CeSeH (P63/mmc), I at the Se position, substituted fraction x = 1/8 | DFT (LDA) | net spin moment of the cell 8.459 μB | largest spin moment on one atom 0.937 μB